Crystal; Case; Method; Remark; Result
the reaction cyclo[CH(SiCl3)CHCHCHCH]* → cyclo[CH(SiCl2)CHCHCHCH]* + Cl* on Si-terminated Mo5Si3(110); -; harmonic transition-state theory on rev-vdW-DF2; this method missed its lab check on barriers; "log10 of the forward rate coefficient in s⁻¹ at 200 °C 2.8; log10 of the forward rate coefficient in s⁻¹ at 300 °C 4.6; log10 of the forward rate coefficient in s⁻¹ at 400 °C 5.8; lg(k_rev/s⁻¹) at 300 °C, site-normalised, unit coverages -6.4; log10 of the reactive sticking coefficient at 300 °C -0.5"
h-boron nitride; C_N-O_N, at the measured lattice, charge +1, spin 1/2, about Cs symmetry, nucleus: N with 3 B at 1.42 to 1.46 Å, 2.52 Å from the atom with the most spin; r2SCAN on HSE06 geometries; -; "¹⁴N NQCC -0.62 MHz; Voronoi spin population of the atom 0.031 electrons"